Simulation summary

NH3* + F* -> NH2* + HF* step on the Al-terminated RuAl(100) slab
functional: harmonic transition-state theory on optB88-vdW//rev-vdW-DF2
remark: the same calculation in rev-vdW-DF2 missed its lab check on barriers
log10(k_rev/s⁻¹) at 300 °C, per site at unit coverages: 10.6

SiCl2I2(ads) → SiCl2I(ads) + I(ads) on NiSi(111) with mixed Ni/Si termination
functional: harmonic transition-state theory on RPBE//rev-vdW-DF2
log10(k_rev/s⁻¹) at 300 °C, per site at unit coverages: -2.5
log10 of the reaction probability per incident gas molecule at 300 °C: -9.1

dissociation of adsorbed SiFN(CH3)2 into SiN(CH3)2* and F* on Si-terminated t-MoSi2(112) (tetragonal)
functional: harmonic transition-state theory on rev-vdW-DF2
remark: this method missed its lab check on barriers
log10(k_rev/s⁻¹) at 300 °C, per site at unit coverages: 4.6

dissociation of adsorbed SiF3I into SiF3* and I* on Si-terminated t-WSi2(112) (tetragonal)
functional: harmonic transition-state theory on RPBE//rev-vdW-DF2
log10(k_rev/s⁻¹) at 300 °C, per site at unit coverages: -4.1
log10 of the reaction probability per incident gas molecule at 300 °C: -9.2